Computed values

| crystal | symmetry | system | theory | result |
|---|---|---|---|---|
| TaTiB4 | P6/mmm | - | LDA | density of states within about 0.2 eV of the Fermi level 0.223 states/eV per atom |
| KNaCdTe2 | I-4m2 | on the lattice of KNaHgTe2 | GGA-PBEsol | calculated smallest direct gap 0.849 eV |
| BeHg$_{3}$S$_{2}$Se$_{2}$ | Fmm2, #42 | -1% biaxial strain in the (001) plane | GGA-PBEsol | lowest optical phonon at the zone centre (negative if imaginary) 22.88 cm⁻¹ |
| CuPt-ordered GaAlAs$_{2}$ | - | at 0.5 GPa | r²SCAN | change in volume -0.645 % |
| ZrAuAl | P6$_{3}$/mmc, #194 | +1.5% uniaxial strain along [11-20] | HSE | volume 18.5 Å³/atom |
| MgP$_{2}$ | Pna2$_{1}$, #33 | - | HSE | calculated band gap 2.06 eV |
| CsKBr$_{2}$ | Fm$\bar{3}$m, #225 | on the lattice of RbKBr2 | HSE | calculated smallest direct gap 5.612 eV |
| Ba$_{4}$SbTe$_{2}$I | I4/mmm, #139 | - | SevenNet-l3i5 (machine-learned potential) | elastic constant C44 3.98 GPa; Poisson's ratio (Hill average) 0.355; longitudinal speed of sound in a polycrystal 2.676 km/s; transverse speed of sound in a polycrystal 1.269 km/s; elastic Debye temperature 119.6 K |